Computed values

At the HISS level, PdKCsI₂Cl₂ (space group P2/m) shows a calculated band gap of 2.59 eV. According to vdW-DF3-opt1, ordered P₂Se₀.₇₅S₀.₂₅ (space group P1) has a calculated band gap of 0.25 eV. At the WC level, GaAsS₃Se (space group P1) shows a calculated band gap of 1.32 eV. According to hybrid DFT (HSE06), TiAg₄GeS₆ (space group P1) has a calculated band gap of 1.94 eV.